HSE run on sapphire (Al₂O₃), P_Al center, charge -1, spin 1/2, about C3 symmetry, nucleus: Al with 6 O at 1.85 to 1.99 Å, 4.62 Å from the atom with the most spin, mean of 3 alike (remark: the isotropic part lacks core polarization) finished: smallest-magnitude principal value of the ²⁷Al hyperfine tensor = 1.74 MHz, intermediate-magnitude principal value of the ²⁷Al hyperfine tensor = 1.85 MHz, principal ²⁷Al hyperfine coupling of largest magnitude = 2.88 MHz